{"formula": "wurtzite AlN", "case": "substitutional Si impurity at the Al site adjacent to a vacancy on the N sublattice (Si_Al–V_N), q = 0, C3v", "xc": "HSE06 at r2SCAN's lattice", "average Si–N bond length over 3 bonds to the defect Si [Å]": 1.830}